PtMo [Pmma], (010) in-plane biaxial strain of +2.25%, no out-of-plane cell relaxation
functional: PBEsol
D(E) averaged from about 0.2 eV below to about 0.2 eV above E_F: 0.730 states/eV per atom
Fermi-surface average of v_F: 3.832 10⁵ m/s
Drude ħω_p (rms average over x, y and z): 5.021 eV
direction-averaged ρλ: 9.482 10⁻¹⁶ Ω m²
ΔE vs. the undeformed cell: 32.78 meV per atom
⟨σ_∥⟩ (tension positive): 14.78 GPa

rock-salt YSe [Fm-3m]
functional: PBEsol
remark: doubtful
resistivity ρ at 300 K: 30.0 μΩ·cm